Calculated properties

1. B4PAsSb2 in Pmm2: DFT (LDA) formation energy 0.2 eV per atom
2. YAl2N3 in Imm2: DFT-PBEsol formation energy -1.4 eV per atom
3. HfVSe2Te2 in P2/m: HSE06+D3(BJ) formation energy -1.0 eV per atom
4. MgZnTl2F6 in Fm-3m: PET-MAD-S 1.6 (machine-learned potential) formation energy -2.7 eV per atom
5. MgY2O4 in Fd-3m: rSCAN (remark: doubtful: it includes the strain energy of another functional's geometry) formation energy -3.5 eV per atom
6. SrCaLa2Rh in P4/mmm: DFT-PBEsol formation energy -0.2 eV per atom
7. CuAl3P2Se2 in P-4m2: r2SCAN+D3(BJ)-ATM formation energy -0.7 eV per atom
8. CuHg2GaSe3S in Cm: DFT-PBEsol formation energy -0.3 eV per atom
9. TiWP2 in P-3m1: DFT-PBEsol formation energy -0.9 eV per atom
10. In2Al3N4Sb in R3m: DFT-PBEsol formation energy -0.4 eV per atom
11. AlB2-type ZrB2: RPA@r2SCAN formation energy -1.1 eV per atom [experimental value: formation enthalpy = -322.6 kJ/mol, or -1.115 eV/atom (C32, 298 K)]
12. Sr2AgAuPd2Si4 in C222: DFT (LDA) (remark: doubtful: it includes the strain energy of another functional's geometry) formation energy -0.7 eV per atom
13. BaIrNiAu in R3m: rMS-RPBEl formation energy -0.1 eV per atom
14. InAl4SbAs4 in Imm2: MACE-MPA-0 (machine-learned potential) formation energy -0.3 eV per atom
15. Pb4MgS3Se2 in I4mm: DFT-r2SCAN formation energy -0.8 eV per atom
16. Sr2LaNbO6 in Fm-3m: DFT-r2SCAN formation energy -3.2 eV per atom
17. Cu2STe in P-4m2: r2SCAN-L formation energy -0.2 eV per atom
18. Na2Ag2Br3I in C2: r2SCAN+D3(BJ)-ATM (remark: doubtful: it includes the strain energy of another functional's geometry) formation energy -1.1 eV per atom
19. CoPdNi2N in P4/mmm: vdW-DF-cx (remark: not the ground state; doubtful: it includes the strain energy of another functional's geometry) formation energy -0.1 eV per atom
20. Cs4Mg2Pb2As3P in Fmm2: OFR2 (remark: doubtful: it includes the strain energy of another functional's geometry) formation energy -0.4 eV per atom
21. BeZnIBr3 in P1: SevenNet-l3i5+D3(BJ) (machine-learned potential) formation energy -1.0 eV per atom
22. CsClF2 in R-3m: r2SCAN+D4 formation energy -1.9 eV per atom
23. Sc2As2STe5 in R3m: rVV10 formation energy -0.7 eV per atom
24. In3GaS2Se4 in P1: DFT-HSE06 formation energy -0.7 eV per atom
25. CsSnFBr2 in P21/m: vdW-DF2 formation energy -2.0 eV per atom
26. CuAg2C3N3Se2S in Cm: DFT (LDA) formation energy 0.3 eV per atom
27. VTaNb in I4mm: AM05 formation energy 0.0 eV per atom
28. MnAg8 in I4/mmm: DFT-PBEsol (remark: not the ground state) formation energy 0.1 eV per atom
29. CdPt5P in P4/mmm: PET-OMat-S (machine-learned potential) formation energy -0.3 eV per atom
30. Ca2Pd3 in Immm: DFT-HSE06 (remark: doubtful: it includes the strain energy of another functional's geometry) formation energy -0.8 eV per atom
31. Ag2CdO4 in I4_1/a: DFT-r2SCAN formation energy -0.5 eV per atom
32. TiNbMoCu5 in P4/mmm: DFT-HSE06 formation energy 0.1 eV per atom